clean (-111)-oriented monoclinic ZrO2 surface, O atom (bonded to C) of intact adsorbed CO, coverage 0.75 per nm²; r2SCAN on r2SCAN+rVV10 geometries (remark: less sure, as electrons probably drifted into a level that the hole pulls down); Bader charge on O in the core-hole state, including the charge of the hole: -0.64 e; adsorbate's uptake of Bader electrons in response to core ionisation (overstates the charge transfer): 0.50
reaction Co(iPr-amd)2* → Co(CH3CH(CH3)NC(CH3)NC(CH3)CH3)(iPr-amd)* + H* on Co/Si-terminated CoSi(100) precovered with 14.1 Si per nm², 1.56 nm² cell, iPr-amd: N,N'-diisopropylacetamidinate; harmonic transition-state theory on RPBE//rev-vdW-DF2 (remark: the surface itself rearranges; DFT didn't follow the whole path; may be too fast, as any rise to the separated fragments isn't counted; may be bound too weakly, as this method favours another spin; the reactant is unbound in this method, so this means little); log₁₀ of the forward rate constant k_f (s⁻¹) at 200 °C: -8.9; log₁₀ of the forward rate constant k_f (s⁻¹) at 300 °C: -5.4; log₁₀ of the forward rate constant k_f (s⁻¹) at 400 °C: -3.0